Simulation summary

Al₇As₆P (Imm2), biaxially strained by +1% in the (001) plane by PBE → strain energy 1.503 meV atom⁻¹, average in-plane stress (σxx + σyy)/2 (tensile > 0) 1.060 GPa